Calculated properties

r²SCAN+rVV10//rev-vdW-DF2 predicts that an adlayer of Cp on Si-terminated TaSi2(10-12) (surface cell area 2.04 nm²) (remark: not checked against measurements) has an adsorbate formation energy averaged over the layer, 3.9 nm⁻², with chemical potentials set by CH4(g) and H2(g) of 6.31 eV and an adsorbate formation energy averaged over the layer, 4.9 nm⁻², with chemical potentials set by CH4(g) and H2(g) of 6.49 eV. RPBE//rev-vdW-DF2 predicts that Al/Ni-terminated NiAl(110) with an adlayer of Ni atoms (surface cell area 0.94 nm²) (remark: not checked against measurements; lies above a mixture of thinner and denser layers in rev-vdW-DF2) has a ΔEf per adsorbate at 4.3 nm^-2 vs. Ni(s), mean of 0.56 eV, a ΔEf per adsorbate at 8.5 nm^-2 vs. Ni(s), mean of 0.35 eV and a ΔEf per adsorbate at 12.8 nm^-2 vs. Ni(s), mean of 0.25 eV. optB88-vdW//rev-vdW-DF2 gives cyclopentadienyl on Al3Sc(111) with mixed Al–Sc termination (surface cell area 1.16 nm²) (remark: not checked against measurements) an adsorbate formation energy averaged over the layer, 0.9 nm⁻², with chemical potentials set by CH4(g) and H2(g) of 4.32 eV, an adsorbate formation energy averaged over the layer, 1.7 nm⁻², with chemical potentials set by CH4(g) and H2(g) of 4.38 eV and an adsorbate formation energy averaged over the layer, 2.6 nm⁻², with chemical potentials set by CH4(g) and H2(g) of 4.45 eV. r²SCAN+rVV10//rev-vdW-DF2 predicts that atomic fluorine adsorbed as a layer on Al-terminated RuAl(100) (surface cell area 1.07 nm²) (remark: not checked against measurements; may be too high, as it was run without spin) has a mean energy of formation per adsorbate from F2(g) at 0.9 per nm² of -4.86 eV, a mean energy of formation per adsorbate from F2(g) at 5.6 per nm² of -4.62 eV, a mean energy of formation per adsorbate from F2(g) at 9.3 per nm² of -4.51 eV and a mean energy of formation per adsorbate from F2(g) at 16.7 per nm² of -4.28 eV. RPBE//rev-vdW-DF2 gives atomic iodine adsorbed as a layer on Si-terminated Mo3Si(110) (surface cell area 1.35 nm²) (remark: not checked against measurements) a mean energy of formation per adsorbate from I2(g) at 0.7 per nm² of -1.02 eV, a mean energy of formation per adsorbate from I2(g) at 1.5 per nm² of -1.03 eV, a mean energy of formation per adsorbate from I2(g) at 4.4 per nm² of -0.99 eV, a mean energy of formation per adsorbate from I2(g) at 5.2 per nm² of -0.98 eV, a mean energy of formation per adsorbate from I2(g) at 5.9 per nm² of -0.98 eV and a mean energy of formation per adsorbate from I2(g) at 6.7 per nm² of -0.81 eV. RPBE//rev-vdW-DF2 predicts that Ti/C54-TiSi2(111) adlayer system with atomic Ti on the Si termination (surface cell area 1.36 nm²) (remark: not checked against measurements) has a ΔEf per adsorbate at 0.7 nm^-2 vs. Ti(s), mean of -0.28 eV, a ΔEf per adsorbate at 2.9 nm^-2 vs. Ti(s), mean of -0.24 eV and a ΔEf per adsorbate at 17.6 nm^-2 vs. Ti(s), mean of 0.00 eV. RPBE//rev-vdW-DF2 gives B/Ru(10-15) adlayer system with atomic B (surface cell area 1.35 nm²) an adsorbate formation energy averaged over the layer, 0.7 nm⁻², with chemical potentials set by BH3(g) and H2(g) of -1.60 eV and an adsorbate formation energy averaged over the layer, 3.0 nm⁻², with chemical potentials set by BH3(g) and H2(g) of -1.40 eV. optB88-vdW//rev-vdW-DF2 gives C/t-MoSi2(112) adlayer system with atomic C on the Si termination (surface cell area 1.24 nm²) (remark: not checked against measurements; the surface itself rearranges; at best metastable in rev-vdW-DF2) an adsorbate formation energy averaged over the layer, 8.1 nm⁻², with chemical potentials set by CH4(g) and H2(g) of 2.31 eV. optB88-vdW//rev-vdW-DF2 gives atomic niobium adsorbed as a layer on Si-terminated NbSi2(10-12) (surface cell area 1.53 nm²) (remark: not checked against measurements; the surface itself rearranges; lies above a mixture of thinner and denser layers in rev-vdW-DF2; may be far too high, as forms that rebuild the surface were set aside) a ΔEf per adsorbate at 3.9 nm^-2 vs. Nb(s), mean of 0.25 eV, a ΔEf per adsorbate at 9.1 nm^-2 vs. Nb(s), mean of 0.30 eV, a ΔEf per adsorbate at 10.4 nm^-2 vs. Nb(s), mean of 0.33 eV and a ΔEf per adsorbate at 14.3 nm^-2 vs. Nb(s), mean of 0.30 eV. r²SCAN+rVV10//rev-vdW-DF2 gives an adlayer of CH3C on W(110) (1.14 nm² cell) (remark: the surface itself rearranges; a forced packing, past saturation) an adsorbate formation energy averaged over the layer, 14.1 nm⁻², with chemical potentials set by CH4(g) and H2(g) of 2.83 eV. rev-vdW-DF2 predicts that an overlayer of CH3C on Al-terminated Al3Ta(110) (surface cell area 1.4 nm²) (remark: not checked against measurements; the surface itself rearranges; at best metastable in rev-vdW-DF2) has an adsorbate formation energy averaged over the layer, 10.0 nm⁻², with chemical potentials set by CH4(g) and H2(g) of 2.67 eV. rev-vdW-DF2 predicts that H/δ-Ni2Si(100), Ni-terminated, axes b < a < c (surface cell area 1.05 nm²) (remark: not checked against measurements) has a mean energy of formation per adsorbate from H2(g) at 1.0 per nm² of -0.27 eV, a mean energy of formation per adsorbate from H2(g) at 3.8 per nm² of -0.31 eV, a mean energy of formation per adsorbate from H2(g) at 7.6 per nm² of -0.24 eV, a mean energy of formation per adsorbate from H2(g) at 11.5 per nm² of -0.21 eV and a mean energy of formation per adsorbate from H2(g) at 13.4 per nm² of -0.17 eV. RPBE//rev-vdW-DF2 predicts that an adlayer of atomic O on Ir(111) (1.03 nm² cell) has a mean energy of formation per adsorbate from O2(g) at 13.6 per nm² of -0.79 eV. RPBE//rev-vdW-DF2 predicts that an adlayer of Cp on Mo(321) (surface cell area 1.67 nm²) (remark: not checked against measurements) has an adsorbate formation energy averaged over the layer, 0.6 nm⁻², with chemical potentials set by CH4(g) and H2(g) of 4.65 eV, an adsorbate formation energy averaged over the layer, 1.2 nm⁻², with chemical potentials set by CH4(g) and H2(g) of 4.93 eV, an adsorbate formation energy averaged over the layer, 1.8 nm⁻², with chemical potentials set by CH4(g) and H2(g) of 5.04 eV, an adsorbate formation energy averaged over the layer, 2.4 nm⁻², with chemical potentials set by CH4(g) and H2(g) of 5.09 eV, an adsorbate formation energy averaged over the layer, 3.0 nm⁻², with chemical potentials set by CH4(g) and H2(g) of 5.34 eV and an adsorbate formation energy averaged over the layer, 3.6 nm⁻², with chemical potentials set by CH4(g) and H2(g) of 5.84 eV. RPBE//rev-vdW-DF2 gives SiH-covered Co(0001) (surface cell area 0.85 nm²) (remark: not checked against measurements) an adsorbate formation energy averaged over the layer, 1.2 nm⁻², with chemical potentials set by SiH4(g) and H2(g) of -0.52 eV, an adsorbate formation energy averaged over the layer, 9.4 nm⁻², with chemical potentials set by SiH4(g) and H2(g) of -0.77 eV, an adsorbate formation energy averaged over the layer, 11.8 nm⁻², with chemical potentials set by SiH4(g) and H2(g) of -0.58 eV, an adsorbate formation energy averaged over the layer, 14.1 nm⁻², with chemical potentials set by SiH4(g) and H2(g) of -0.45 eV, an adsorbate formation energy averaged over the layer, 15.3 nm⁻², with chemical potentials set by SiH4(g) and H2(g) of -0.35 eV and an adsorbate formation energy averaged over the layer, 18.8 nm⁻², with chemical potentials set by SiH4(g) and H2(g) of 0.26 eV. rev-vdW-DF2 gives atomic fluorine adsorbed as a layer on Si-terminated Mo5Si3(110) (surface cell area 1.01 nm²) (remark: not checked against measurements; the surface itself rearranges; at best metastable in rev-vdW-DF2; may be far too high, as forms that rebuild the surface were set aside) a mean energy of formation per adsorbate from F2(g) at 17.9 per nm² of -3.43 eV. rev-vdW-DF2 gives an adlayer of atomic Br on Si-terminated TiSi(210) (axes b < c < a) (0.97 nm² cell) (remark: not checked against measurements) a mean energy of formation per adsorbate from Br2(g) at 9.2 per nm² of -1.51 eV and a mean energy of formation per adsorbate from Br2(g) at 10.3 per nm² of -1.30 eV. rev-vdW-DF2 gives atomic C adlayer on Al-terminated θ-CuAl2(001) (surface cell area 1.46 nm²) (remark: not checked against measurements; the surface itself rearranges; at best metastable in rev-vdW-DF2) an adsorbate formation energy averaged over the layer, 12.3 nm⁻², with chemical potentials set by CH4(g) and H2(g) of 2.23 eV. RPBE//rev-vdW-DF2 predicts that an adlayer of atomic Co on Co/Si-terminated CoSi2(110) (1.21 nm² cell) (remark: not checked against measurements; lies above a mixture of thinner and denser layers in rev-vdW-DF2) has a ΔEf per adsorbate at 7.4 nm^-2 vs. Co(s), mean of -0.35 eV and a ΔEf per adsorbate at 12.4 nm^-2 vs. Co(s), mean of 0.08 eV. optB88-vdW//rev-vdW-DF2 predicts that an overlayer of NH on Si-terminated NiSi2(111) (surface cell area 1.15 nm²) (remark: not checked against measurements; the surface itself rearranges; lies above a mixture of thinner and denser layers in rev-vdW-DF2) has an adsorbate formation energy averaged over the layer, 5.2 nm⁻², with chemical potentials set by NH3(g) and H2(g) of 0.00 eV and an adsorbate formation energy averaged over the layer, 7.8 nm⁻², with chemical potentials set by NH3(g) and H2(g) of -0.02 eV. r²SCAN+rVV10//rev-vdW-DF2 predicts that iodine adatom layer on the IrAl(110) surface exposing both aluminum and iridium (surface cell area 1.02 nm²) (remark: not checked against measurements) has a mean energy of formation per adsorbate from I2(g) at 1.0 per nm² of -2.04 eV, a mean energy of formation per adsorbate from I2(g) at 2.0 per nm² of -2.11 eV, a mean energy of formation per adsorbate from I2(g) at 2.9 per nm² of -2.12 eV, a mean energy of formation per adsorbate from I2(g) at 3.9 per nm² of -2.16 eV, a mean energy of formation per adsorbate from I2(g) at 4.9 per nm² of -1.97 eV and a mean energy of formation per adsorbate from I2(g) at 5.9 per nm² of -1.86 eV. r²SCAN+rVV10//rev-vdW-DF2 predicts that the Rh(211) surface with a 2,4-pentanedionate adlayer (1.78 nm² cell, acac: acetylacetonate) (remark: not checked against measurements; the slab's lower magnetic state isn't used) has a mean formation energy per adsorbate at 3.9 per nm², referenced to CH4(g), H2O(g) and H2(g) of 5.03 eV. optB88-vdW//rev-vdW-DF2 predicts that Br-adatom-covered ε-TaN(10-11) (N-terminated) (surface cell area 1.12 nm²) (remark: not checked against measurements; the surface itself rearranges) has a mean energy of formation per adsorbate from Br2(g) at 8.9 per nm² of -1.95 eV and a mean energy of formation per adsorbate from Br2(g) at 10.7 per nm² of -1.58 eV. rev-vdW-DF2 predicts that Hf/N-terminated HfN(100) with an adlayer of N atoms (surface cell area 1.03 nm²) (remark: not checked against measurements; the surface itself rearranges; the program warned about an electronic state) has a mean energy of formation per adsorbate from N2(g) at 3.9 per nm² of 0.37 eV, a mean energy of formation per adsorbate from N2(g) at 10.7 per nm² of 0.50 eV and a mean energy of formation per adsorbate from N2(g) at 11.7 per nm² of 0.61 eV. RPBE//rev-vdW-DF2 predicts that an adlayer of ScCp on Sc/Si-terminated ScSi(010) (axes c < a < b) (surface cell area 1.16 nm²) (remark: not checked against measurements; lies above a mixture of thinner and denser layers in rev-vdW-DF2) has an integral formation energy per adsorbate at 1.7 nm⁻², Sc(s)/CH4(g)/H2(g) references of 5.42 eV and an integral formation energy per adsorbate at 2.6 nm⁻², Sc(s)/CH4(g)/H2(g) references of 5.41 eV. RPBE//rev-vdW-DF2 gives CH adsorbed on PtSi(011) with Si termination (axes b < a < c) (surface cell area 1.58 nm²) (remark: not checked against measurements; the surface itself rearranges) an adsorbate formation energy averaged over the layer, 7.6 nm⁻², with chemical potentials set by CH4(g) and H2(g) of 2.18 eV, an adsorbate formation energy averaged over the layer, 8.2 nm⁻², with chemical potentials set by CH4(g) and H2(g) of 2.25 eV and an adsorbate formation energy averaged over the layer, 10.1 nm⁻², with chemical potentials set by CH4(g) and H2(g) of 2.37 eV. optB88-vdW//rev-vdW-DF2 predicts that an adsorbed NH layer on Mo–N-terminated β-phase Mo2N(001) (surface cell area 1.08 nm²) (remark: not checked against measurements; the surface itself rearranges; at best metastable in rev-vdW-DF2) has an adsorbate formation energy averaged over the layer, 13.0 nm⁻², with chemical potentials set by NH3(g) and H2(g) of 0.18 eV. optB88-vdW//rev-vdW-DF2 predicts that I/Pt(111) adlayer system with atomic I (surface cell area 1.29 nm²) has a mean energy of formation per adsorbate from I2(g) at 0.8 per nm² of -1.77 eV, a mean energy of formation per adsorbate from I2(g) at 1.6 per nm² of -1.72 eV, a mean energy of formation per adsorbate from I2(g) at 2.3 per nm² of -1.67 eV, a mean energy of formation per adsorbate from I2(g) at 3.1 per nm² of -1.63 eV, a mean energy of formation per adsorbate from I2(g) at 3.9 per nm² of -1.56 eV and a mean energy of formation per adsorbate from I2(g) at 4.7 per nm² of -1.50 eV. r²SCAN+rVV10//rev-vdW-DF2 predicts that an adlayer of Cp on Ni(111) (surface cell area 0.85 nm²) (remark: not checked against measurements; at best metastable in rev-vdW-DF2; a forced packing, past saturation) has an adsorbate formation energy averaged over the layer, 4.7 nm⁻², with chemical potentials set by CH4(g) and H2(g) of 6.08 eV. optB88-vdW//rev-vdW-DF2 predicts that OH-covered Cu(111) (surface cell area 0.9 nm²) (remark: at best metastable in rev-vdW-DF2) has an adsorbate formation energy averaged over the layer, 11.1 nm⁻², with chemical potentials set by H2O(g) and H2(g) of 0.04 eV. rev-vdW-DF2 predicts that C-adsorbed IrSi(011) (Si termination, axis order b < a < c) (surface cell area 1.57 nm²) (remark: not checked against measurements; the surface itself rearranges; at best metastable in rev-vdW-DF2) has an adsorbate formation energy averaged over the layer, 10.2 nm⁻², with chemical potentials set by CH4(g) and H2(g) of 2.90 eV, an adsorbate formation energy averaged over the layer, 10.8 nm⁻², with chemical potentials set by CH4(g) and H2(g) of 2.91 eV and an adsorbate formation energy averaged over the layer, 11.4 nm⁻², with chemical potentials set by CH4(g) and H2(g) of 2.96 eV. rev-vdW-DF2 gives adsorbed CH3C on the Co/Si-terminated (100) surface of CoSi (surface cell area 1.17 nm²) (remark: not checked against measurements; the surface itself rearranges; lies above a mixture of thinner and denser layers in rev-vdW-DF2) an adsorbate formation energy averaged over the layer, 9.4 nm⁻², with chemical potentials set by CH4(g) and H2(g) of 2.53 eV.